compound	system	method	remark	result
pair of neutral Al and Pd atoms in vacuum	b = 0 trajectory on the lowest electronic state found, as a function of relative translational energy	scalar-relativistic PBE0	not checked against measurements	r_min at 1 eV 1.676 Å; r_min at 3 eV 1.597 Å; r_min at 10 eV 1.437 Å; r_min at 30 eV 1.236 Å; r_min at 100 eV 0.994 Å; r_min at 300 eV 0.756 Å
pair of neutral Ru and Xe atoms in vacuum	b = 0 trajectory on the lowest electronic state found, as a function of relative translational energy	scalar-relativistic r²SCAN	not checked against measurements	r_min at 1 eV 2.336 Å; r_min at 3 eV 2.058 Å; r_min at 10 eV 1.789 Å; r_min at 30 eV 1.527 Å; r_min at 100 eV 1.239 Å; r_min at 300 eV 0.979 Å
pair of neutral Ti and Xe atoms in vacuum	b = 0 trajectory on the lowest electronic state found, as a function of relative translational energy	scalar-relativistic PBE0	not checked against measurements	r_min at 1000 eV 0.615 Å; r_min at 3000 eV 0.4302 Å
pair of neutral Pt and Au atoms in vacuum	b = 0 trajectory on the lowest electronic state found, as a function of relative translational energy	scalar-relativistic LDA	not checked against measurements	r_min at 300 eV 1.027 Å; r_min at 1000 eV 0.786 Å; r_min at 3000 eV 0.593 Å